## Sn₃Ge₂C₉ (R3m, no. 160)
GGA-PBE results
calculated bandgap: 0.00 eV

## MgO (R3̄m, no. 166)
r²SCAN results
calculated bandgap: 4.93 eV
experiment: MgO (rocksalt, Fm-3m): band gap 7.77 eV (300 K)

## Pb₂ZrTiO₆ (P4mm, no. 99), P = 2.5 GPa
HSE results
calculated bandgap: 2.97 eV

## GaVO₂Se₂ (P6̄m2, no. 187), at the lattice parameters of InVO₂Se₂
PBE+D3(BJ) results
calculated bandgap: 0.00 eV